First-principles data

With r2SCAN, we obtain for Al at the Σ11 (113)[1-10] symmetric tilt grain boundary in fcc Au (one solute atom per 0.71 nm²) (remark: not checked against measurements; a lower, rearranged form isn't counted) a ΔE_seg,FS from substitutional bulk Au, minimum-energy site on either fracture surface, negative if bound of -0.26 eV.